rev-vdW-DF2 on r2SCAN+rVV10 geometries gives one Ne atom in amorphous phase of TiSi₂O₆ (at one cell's bottleneck, in a ring of 2 Ti, 4 Si and 6 O atoms, centred 1.91 Å from the nearest atom of the undisturbed glass, closest contact Ne to O 2.45 Å) (remark: not checked against measurements; a learned potential made the glass) a barrier to permeation (highest point of the easiest path through the glass, relative to the free gas) of 0.52 eV.